DFT results

HSE06 predicts that NaAuS (space group #63) has a computed band gap of 2.95 eV.
PET-OMat-S (machine-learned potential) gives FeAuNi (space group #107) a lowest zone-centre optic mode frequency (negative when imaginary) of 106.1 cm-1.
PBEsol predicts that Hf2MnRu (space group Fm-3m) (on the lattice of Ta2MnRu) (remark: doubtful) has a DOS spin polarization near EF of -23.10 %.
HSE06 predicts that RbNaMg2As2 (space group P4mm) has a formation enthalpy of -0.73 eV per atom.